Relaxed structures from a DFT study of Nb on Si's site at the Frank partial of interstitial type in Si (Fd-3m)

They can include metastable forms and reference structures, such as a clean host or a free molecule. Learned potentials proposed many of the starting structures, and made any amorphous part.

The defect in the dipole's cell (NbSi623, net moment 1 μB), relaxed in r2SCAN:
624
Lattice="20.0514 -20.3168 -0.0005 20.2121 20.3168 -0.0013 0 0 15.3992" pbc="T T T"
Si 25.357 -12.404 0.016
Si 25.371 -10.062 0.049
Si 18.647 -9.764 0.017
Si 14.117 -9.162 0.005
Si 20.896 -9.019 0.034
Si 14.133 -6.771 0.041
Si 25.572 6.787 0.037
Si 18.799 9.02 0.035
Si 25.583 9.181 -0.001
Si 21.047 9.77 0.014
Si 14.326 12.407 0.026
Si 27.655 -9.539 0.093
Si 27.656 -7.159 0.096
Si 20.917 -6.668 0.069
Si 29.917 -6.575 0.106
Si 23.199 -5.988 0.084
Si 16.368 -5.9 0.062
Si 23.236 -3.613 0.127
Si 16.381 -3.521 0.109
Si 25.531 -2.929 0.123
Si 11.8 -2.811 0.117
Si 18.658 -2.742 0.113
Si 21.05 2.747 0.115
Si 27.897 2.883 0.068
Si 23.334 3.523 0.113
Si 16.458 3.603 0.129
Si 23.339 5.908 0.06
Si 16.499 5.98 0.092
Si 9.78 6.557 0.125
Si 18.778 6.668 0.07
Si 12.044 7.14 0.111
Si 12.038 9.521 0.094
Si 14.32 10.061 0.056
Si 29.892 -4.188 0.177
Si 25.467 -0.494 0.176
Si 18.707 -0.37 0.171
Si 20.98 0.374 0.158
Si 14.171 2.893 0.16
Si 9.761 4.161 0.172
Si 14.18 0.472 0.272
Si 11.917 -0.296 0.423
Si 27.833 0.41 0.377
Si 8.296 -1.339 1.473
Si 6.007 -1.136 1.601
Si 31.25 1.332 1.583
Si 33.611 -1.109 1.749
Si 5.951 1.125 1.659
Si 33.562 1.15 1.674
Si 3.84 1.953 1.746
Si 37.806 1.978 1.748
Si 22.074 18.348 1.739
Si 19.74 -19.149 1.762
Si 17.559 -15.997 1.848
Si 6.382 -4.765 1.842
Si 8.502 -3.634 1.841
Si 35.748 -1.927 1.784
Si 33.303 4.785 1.847
Si 22.122 16.007 1.838
Si 19.925 19.157 1.764
Si 24.118 -16.065 1.873
Si 19.754 -15.207 1.862
Si 26.443 -13.257 1.942
Si 13.078 -13.204 1.874
Si 19.752 -12.877 1.901
Si 15.262 -12.233 1.893
Si 21.988 -12.153 1.919
Si 15.271 -9.875 1.927
Si 10.81 -9.567 1.893
Si 17.499 -9.023 1.945
Si 10.855 -7.19 1.888
Si 33.305 -4.715 1.914
Si 35.601 -4.237 1.879
Si 31.178 3.658 1.85
Si 6.363 4.735 1.898
Si 28.844 7.223 1.889
Si 22.197 9.031 1.941
Si 28.886 9.6 1.89
Si 24.425 9.89 1.921
Si 17.699 12.155 1.92
Si 24.429 12.248 1.886
Si 19.934 12.884 1.898
Si 26.611 13.227 1.866
Si 19.927 15.216 1.859
Si 28.742 -10.448 2.023
Si 22.006 -9.819 1.957
Si 24.284 -9.202 1.977
Si 30.991 -7.498 2.029
Si 24.295 -6.84 2.008
Si 17.514 -6.662 1.983
Si 26.582 -6.259 2.034
Si 12.978 -6.029 1.97
Si 19.776 -5.894 1.998
Si 12.968 -3.593 2.032
Si 19.8 -3.531 2.034
Si 22.085 -2.812 2.045
Si 15.23 -2.736 2.043
Si 24.511 2.727 2.038
Si 19.894 3.527 2.035
Si 26.78 3.596 2.036
Si 19.923 5.892 1.997
Si 26.731 6.038 1.964
Si 13.111 6.205 2.04
Si 22.185 6.668 1.978
Si 15.39 6.827 2.014
Si 8.696 7.49 2.036
Si 15.408 9.192 1.982
Si 17.683 9.819 1.957
Si 10.955 10.44 2.022
Si 13.238 13.271 1.951
Si 26.644 -3.855 2.063
Si 28.931 -3.082 2.091
Si 22.107 -0.441 2.079
Si 24.363 0.317 2.124
Si 17.58 0.421 2.111
Si 17.604 2.798 2.056
Si 10.795 3.154 2.132
Si 13.074 3.798 2.076
Nb 26.992 -1.138 2.19
Si 15.311 -0.341 2.169
Si 10.877 0.716 2.424
Si 8.824 -0.07 3.336
Si 5.026 -1.925 3.548
Si 30.751 0.253 3.584
Si 7.15 1.594 3.579
Si 34.639 1.943 3.578
Si 20.753 -18.345 3.691
Si 32.379 -1.532 3.677
Si 2.869 -1.16 3.654
Si 36.814 -1.14 3.681
Si 2.839 1.153 3.67
Si 36.795 1.174 3.657
Si 18.903 18.355 3.688
Si 20.83 -16.004 3.782
Si 23.047 -15.268 3.801
Si 16.464 -15.23 3.777
Si 23.078 -12.955 3.842
Si 16.43 -12.908 3.814
Si 18.642 -12.106 3.83
Si 11.959 -10.22 3.82
Si 9.707 -6.536 3.804
Si 5.176 -4.214 3.757
Si 9.726 -4.147 3.788
Si 32.215 -3.849 3.835
Si 7.446 3.878 3.82
Si 29.999 4.216 3.804
Si 34.506 4.235 3.766
Si 30.002 6.589 3.807
Si 32.134 7.737 3.805
Si 25.584 9.182 3.847
Si 27.741 10.257 3.816
Si 21.047 12.111 3.825
Si 27.783 12.62 3.795
Si 23.26 12.921 3.807
Si 16.607 12.962 3.841
Si 23.22 15.243 3.768
Si 16.629 15.276 3.801
Si 18.847 16.012 3.779
Si 25.358 -12.401 3.868
Si 25.372 -10.058 3.903
Si 18.644 -9.767 3.868
Si 27.657 -9.533 3.945
Si 14.12 -9.159 3.856
Si 20.892 -9.026 3.886
Si 14.135 -6.769 3.892
Si 20.909 -6.679 3.921
Si 23.186 -6.008 3.938
Si 16.37 -5.898 3.913
Si 28.019 2.799 3.94
Si 23.337 3.524 3.941
Si 23.342 5.909 3.902
Si 16.499 5.98 3.941
Si 18.778 6.668 3.919
Si 25.575 6.788 3.88
Si 18.799 9.02 3.883
Si 12.037 9.522 3.944
Si 21.047 9.77 3.862
Si 14.32 10.059 3.904
Si 14.328 12.404 3.871
Si 27.659 -7.152 3.968
Si 29.917 -6.557 3.969
Si 29.902 -4.163 3.975
Si 23.212 -3.643 3.958
Si 16.384 -3.519 3.961
Si 25.489 -2.973 4.01
Si 11.8 -2.812 3.968
Si 18.664 -2.74 3.967
Si 18.725 -0.369 4.026
Si 28.433 0.274 3.967
Si 21.008 0.373 4.012
Si 21.055 2.746 3.958
Si 14.17 2.893 4.009
Si 16.458 3.603 3.979
Si 9.759 4.16 4.023
Si 9.779 6.557 3.976
Si 12.043 7.14 3.961
Si 25.488 -0.549 4.077
Si 14.179 0.472 4.122
Si 11.916 -0.296 4.273
Si 8.293 -1.338 5.324
Si 31.551 1.46 5.439
Si 6.004 -1.136 5.452
Si 33.711 -1.106 5.541
Si 5.948 1.125 5.509
Si 33.792 1.157 5.541
Si 19.737 -19.147 5.611
Si 35.819 -1.945 5.606
Si 3.837 1.952 5.597
Si 37.802 1.98 5.599
Si 22.071 18.35 5.587
Si 19.921 19.158 5.609
Si 24.117 -16.065 5.723
Si 17.56 -15.995 5.697
Si 19.755 -15.206 5.712
Si 13.098 -13.179 5.729
Si 15.278 -12.217 5.746
Si 10.811 -9.567 5.744
Si 10.855 -7.189 5.739
Si 6.381 -4.764 5.692
Si 35.614 -4.246 5.726
Si 8.501 -3.633 5.69
Si 31.224 3.73 5.718
Si 6.362 4.735 5.748
Si 33.337 4.82 5.71
Si 28.846 7.228 5.739
Si 28.888 9.603 5.742
Si 24.428 12.248 5.735
Si 19.934 12.884 5.746
Si 26.611 13.228 5.715
Si 19.927 15.215 5.707
Si 22.122 16.009 5.687
Si 26.444 -13.257 5.792
Si 19.755 -12.875 5.751
Si 21.99 -12.149 5.77
Si 15.279 -9.863 5.778
Si 22.012 -9.814 5.808
Si 24.288 -9.189 5.83
Si 17.507 -9.014 5.797
Si 17.522 -6.653 5.835
Si 12.978 -6.029 5.82
Si 33.315 -4.72 5.751
Si 26.789 3.595 5.832
Si 19.924 5.891 5.844
Si 26.739 6.038 5.801
Si 22.187 6.665 5.823
Si 22.198 9.029 5.789
Si 15.408 9.191 5.83
Si 17.683 9.82 5.805
Si 24.425 9.89 5.768
Si 17.699 12.156 5.768
Si 13.245 13.268 5.795
Si 28.742 -10.447 5.874
Si 30.996 -7.496 5.878
Si 24.311 -6.826 5.863
Si 26.592 -6.206 5.889
Si 19.785 -5.883 5.85
Si 26.651 -3.798 5.922
Si 12.968 -3.593 5.882
Si 19.822 -3.518 5.885
Si 22.117 -2.796 5.896
Si 15.23 -2.736 5.893
Si 22.185 -0.418 5.923
Si 17.606 2.797 5.904
Si 24.519 2.767 5.864
Si 19.897 3.526 5.88
Si 13.074 3.798 5.925
Si 13.11 6.205 5.889
Si 15.39 6.827 5.863
Si 8.696 7.491 5.886
Si 10.956 10.442 5.873
Si 28.925 -3.129 5.95
Si 15.312 -0.342 6.017
Si 17.581 0.421 5.957
Si 24.473 0.372 5.995
Si 10.794 3.153 5.982
Si 28.874 -0.677 6.191
Si 10.876 0.716 6.274
Si 8.822 -0.07 7.186
Si 30.889 0.108 7.21
Si 5.021 -1.924 7.399
Si 7.147 1.594 7.43
Si 20.747 -18.346 7.545
Si 32.543 -1.566 7.48
Si 2.864 -1.16 7.506
Si 36.828 -1.144 7.533
Si 2.834 1.153 7.522
Si 36.851 1.17 7.543
Si 34.717 1.956 7.481
Si 18.914 18.353 7.543
Si 20.83 -16.004 7.633
Si 16.48 -15.22 7.633
Si 5.175 -4.213 7.607
Si 9.725 -4.146 7.638
Si 34.528 4.246 7.625
Si 27.781 12.621 7.646
Si 23.218 15.244 7.617
Si 18.853 16.01 7.63
Si 23.047 -15.268 7.651
Si 23.079 -12.954 7.692
Si 16.44 -12.899 7.668
Si 25.359 -12.398 7.717
Si 18.651 -12.096 7.681
Si 11.957 -10.223 7.672
Si 18.654 -9.756 7.718
Si 14.119 -9.16 7.706
Si 20.902 -9.011 7.736
Si 14.135 -6.769 7.742
Si 9.706 -6.536 7.653
Si 32.245 -3.858 7.677
Si 7.446 3.878 7.67
Si 29.977 4.195 7.652
Si 23.342 5.91 7.749
Si 29.989 6.579 7.66
Si 25.576 6.784 7.722
Si 32.128 7.732 7.654
Si 18.798 9.02 7.732
Si 25.584 9.18 7.693
Si 21.047 9.77 7.71
Si 27.74 10.258 7.666
Si 21.047 12.112 7.674
Si 14.331 12.403 7.718
Si 23.258 12.923 7.655
Si 16.61 12.959 7.692
Si 16.636 15.273 7.653
Si 25.375 -10.055 7.753
Si 27.66 -9.526 7.794
Si 27.659 -7.144 7.808
Si 20.927 -6.66 7.771
Si 29.92 -6.554 7.816
Si 23.206 -5.974 7.788
Si 16.371 -5.897 7.763
Si 29.934 -4.156 7.847
Si 23.257 -3.598 7.821
Si 16.388 -3.517 7.809
Si 25.543 -2.89 7.845
Si 11.8 -2.812 7.817
Si 18.669 -2.739 7.814
Si 21.024 0.374 7.848
Si 21.059 2.748 7.803
Si 27.918 2.833 7.795
Si 23.34 3.527 7.789
Si 16.459 3.603 7.826
Si 16.499 5.98 7.79
Si 9.779 6.556 7.825
Si 18.778 6.668 7.766
Si 12.043 7.14 7.811
Si 12.038 9.522 7.794
Si 14.321 10.058 7.753
Si 25.575 -0.467 7.95
Si 18.736 -0.367 7.864
Si 14.171 2.892 7.858
Si 9.759 4.16 7.872
Si 14.18 0.472 7.969
Si 11.917 -0.296 8.122
Si 27.834 0.31 8.059
Si 8.289 -1.339 9.173
Si 31.398 1.362 9.204
Si 5.999 -1.136 9.303
Si 33.683 1.156 9.349
Si 33.739 -1.105 9.409
Si 5.944 1.125 9.361
Si 22.072 18.348 9.444
Si 19.756 -19.15 9.481
Si 6.379 -4.763 9.541
Si 8.499 -3.633 9.54
Si 35.843 -1.944 9.468
Si 3.832 1.951 9.45
Si 37.829 1.98 9.48
Si 31.201 3.661 9.547
Si 22.123 16.007 9.54
Si 19.922 19.155 9.469
Si 24.117 -16.066 9.573
Si 17.567 -15.994 9.553
Si 19.76 -15.204 9.565
Si 26.444 -13.257 9.641
Si 13.086 -13.199 9.575
Si 19.758 -12.873 9.603
Si 15.269 -12.227 9.594
Si 21.992 -12.147 9.62
Si 15.276 -9.87 9.628
Si 10.81 -9.566 9.594
Si 17.504 -9.017 9.646
Si 10.855 -7.189 9.588
Si 33.324 -4.728 9.601
Si 35.619 -4.245 9.577
Si 6.362 4.735 9.598
Si 33.317 4.793 9.554
Si 28.841 7.229 9.591
Si 22.196 9.032 9.637
Si 28.886 9.605 9.592
Si 24.422 9.893 9.613
Si 17.701 12.155 9.62
Si 24.426 12.25 9.582
Si 19.935 12.883 9.598
Si 26.609 13.23 9.565
Si 13.249 13.262 9.645
Si 19.928 15.215 9.561
Si 28.743 -10.447 9.721
Si 22.013 -9.812 9.657
Si 24.288 -9.187 9.678
Si 30.999 -7.492 9.727
Si 24.312 -6.823 9.709
Si 17.521 -6.656 9.684
Si 26.591 -6.206 9.733
Si 12.978 -6.029 9.67
Si 19.784 -5.883 9.698
Si 12.97 -3.593 9.732
Si 19.82 -3.519 9.735
Si 22.108 -2.79 9.746
Si 15.233 -2.736 9.742
Si 24.486 2.752 9.727
Si 19.896 3.526 9.726
Si 26.744 3.616 9.706
Si 19.923 5.892 9.693
Si 26.725 6.055 9.657
Si 13.112 6.204 9.738
Si 22.184 6.668 9.67
Si 15.391 6.826 9.713
Si 8.696 7.491 9.735
Si 15.41 9.191 9.68
Si 17.685 9.818 9.656
Si 10.956 10.443 9.721
Si 26.634 -3.797 9.762
Si 28.909 -3.148 9.81
Si 22.142 -0.413 9.791
Si 17.588 0.421 9.8
Si 24.406 0.354 9.829
Si 17.606 2.798 9.752
Si 10.795 3.153 9.831
Si 13.075 3.797 9.774
Si 15.316 -0.341 9.863
Si 28.834 -0.705 10.075
Si 10.877 0.715 10.121
Si 8.824 -0.07 11.033
Si 30.853 0.088 11.063
Si 5.02 -1.925 11.252
Si 32.523 -1.579 11.318
Si 7.151 1.594 11.277
Si 34.631 1.939 11.307
Si 20.754 -18.347 11.412
Si 2.862 -1.161 11.362
Si 36.822 -1.143 11.401
Si 2.84 1.151 11.382
Si 36.789 1.171 11.381
Si 18.91 18.355 11.404
Si 20.832 -16.004 11.486
Si 23.049 -15.267 11.502
Si 16.469 -15.228 11.481
Si 23.08 -12.954 11.542
Si 16.432 -12.906 11.516
Si 18.645 -12.101 11.53
Si 11.956 -10.226 11.52
Si 9.706 -6.535 11.502
Si 5.175 -4.214 11.459
Si 9.725 -4.146 11.487
Si 32.243 -3.87 11.525
Si 7.447 3.878 11.518
Si 29.975 4.177 11.488
Si 34.512 4.233 11.472
Si 29.992 6.568 11.503
Si 32.126 7.727 11.501
Si 25.578 9.192 11.542
Si 27.738 10.261 11.515
Si 21.047 12.11 11.527
Si 27.781 12.623 11.494
Si 23.259 12.92 11.507
Si 16.61 12.96 11.544
Si 23.22 15.242 11.47
Si 16.632 15.275 11.508
Si 18.849 16.011 11.483
Si 25.359 -12.398 11.567
Si 25.375 -10.056 11.6
Si 18.65 -9.76 11.567
Si 27.66 -9.529 11.641
Si 14.118 -9.162 11.555
Si 20.898 -9.014 11.584
Si 14.135 -6.77 11.591
Si 20.923 -6.663 11.619
Si 23.202 -5.977 11.635
Si 16.37 -5.899 11.612
Si 27.903 2.839 11.643
Si 23.32 3.536 11.641
Si 23.333 5.918 11.601
Si 16.5 5.98 11.64
Si 18.78 6.667 11.618
Si 25.562 6.803 11.573
Si 18.799 9.02 11.584
Si 12.039 9.519 11.641
Si 21.048 9.768 11.563
Si 14.321 10.057 11.604
Si 14.331 12.402 11.571
Si 27.657 -7.148 11.652
Si 29.918 -6.557 11.667
Si 29.932 -4.158 11.708
Si 23.249 -3.601 11.668
Si 16.386 -3.519 11.66
Si 25.533 -2.893 11.692
Si 11.8 -2.811 11.666
Si 18.666 -2.739 11.664
Si 18.718 -0.367 11.723
Si 20.994 0.378 11.707
Si 21.045 2.751 11.659
Si 14.172 2.893 11.707
Si 16.46 3.603 11.677
Si 9.76 4.16 11.721
Si 9.78 6.556 11.674
Si 12.044 7.138 11.659
Si 25.537 -0.469 11.774
Si 14.181 0.472 11.816
Si 27.785 0.316 11.911
Si 11.918 -0.296 11.969
Si 8.295 -1.339 13.022
Si 31.338 1.348 13.081
Si 6.007 -1.136 13.151
Si 5.957 1.125 13.211
Si 33.632 1.15 13.208
Si 19.72 -19.149 13.327
Si 35.803 -1.939 13.325
Si 33.685 -1.111 13.272
Si 3.848 1.952 13.3
Si 37.779 1.974 13.323
Si 22.064 18.349 13.299
Si 19.912 19.156 13.33
Si 24.119 -16.065 13.423
Si 17.558 -15.999 13.401
Si 19.753 -15.209 13.413
Si 13.081 -13.203 13.424
Si 15.265 -12.23 13.443
Si 10.809 -9.567 13.442
Si 10.854 -7.189 13.437
Si 6.381 -4.764 13.392
Si 35.607 -4.243 13.431
Si 8.501 -3.633 13.39
Si 31.188 3.659 13.396
Si 6.364 4.734 13.447
Si 33.308 4.788 13.401
Si 28.843 7.227 13.434
Si 28.886 9.603 13.437
Si 24.428 12.247 13.436
Si 19.934 12.884 13.449
Si 26.61 13.228 13.416
Si 19.926 15.216 13.412
Si 22.121 16.007 13.39
Si 26.444 -13.258 13.49
Si 19.752 -12.877 13.451
Si 21.987 -12.151 13.469
Si 15.273 -9.873 13.477
Si 22.009 -9.816 13.506
Si 24.284 -9.193 13.526
Si 17.502 -9.019 13.495
Si 17.519 -6.658 13.533
Si 12.977 -6.029 13.518
Si 19.781 -5.885 13.547
Si 33.311 -4.728 13.461
Si 26.733 3.647 13.544
Si 19.922 5.892 13.547
Si 26.718 6.073 13.498
Si 22.185 6.665 13.529
Si 22.197 9.029 13.492
Si 15.409 9.192 13.532
Si 17.684 9.819 13.507
Si 24.424 9.89 13.471
Si 17.699 12.156 13.472
Si 13.245 13.261 13.496
Si 28.742 -10.449 13.57
Si 30.998 -7.505 13.572
Si 24.306 -6.83 13.555
Si 26.586 -6.221 13.577
Si 26.636 -3.817 13.596
Si 12.967 -3.594 13.581
Si 19.817 -3.521 13.586
Si 22.109 -2.793 13.596
Si 15.228 -2.736 13.591
Si 22.125 -0.415 13.643
Si 24.385 0.378 13.641
Si 17.603 2.798 13.606
Si 24.48 2.775 13.576
Si 19.894 3.528 13.585
Si 13.076 3.797 13.624
Si 13.111 6.205 13.588
Si 15.391 6.827 13.563
Si 8.696 7.489 13.584
Si 10.956 10.435 13.567
Si 28.9 -3.156 13.67
Si 15.306 -0.341 13.715
Si 17.572 0.421 13.654
Si 10.796 3.153 13.681
Si 28.742 -0.706 13.919
Si 10.88 0.716 13.971
Si 8.828 -0.071 14.884
Si 30.76 0.083 14.95
Si 5.028 -1.926 15.099
Si 7.157 1.594 15.13
Si 20.755 -18.346 15.243
Si 32.456 -1.582 15.184
Si 2.872 -1.16 15.206
Si 2.841 1.152 15.22
Si 36.753 1.17 15.237
Si 34.584 1.928 15.173
Si 20.83 -16.005 15.333
Si 16.462 -15.233 15.328
Si 5.176 -4.214 15.308
Si 9.726 -4.147 15.337
Si 36.785 -1.143 15.26
Si 29.976 4.197 15.338
Si 34.504 4.228 15.319
Si 27.783 12.62 15.344
Si 23.22 15.242 15.319
Si 18.845 16.013 15.333
Si 18.883 18.357 15.258
Si 23.047 -15.269 15.35
Si 23.078 -12.956 15.39
Si 16.427 -12.91 15.365
Si 18.641 -12.105 15.379
Si 11.956 -10.223 15.368
Si 9.706 -6.536 15.352
Si 32.21 -3.878 15.382
Si 7.448 3.879 15.369
Si 29.992 6.58 15.352
Si 32.126 7.732 15.35
Si 27.741 10.256 15.365
Si 21.047 12.111 15.376
Si 23.26 12.921 15.357
Si 16.606 12.963 15.395
Si 16.628 15.279 15.359
